Computed values

Compound & Symmetry & Case & Method & Remark & Calculated band gap [eV] \\
\hline
Au2MnRhS4 & P2/c & 2 + 2 superlattice & HISS & doubtful: the cell isn't fully relaxed & 0.00 \\
Ba2Sr2SbBiO & Cm & superlattice period 2 + 2 & r²SCAN+D4 & - & 1.14 \\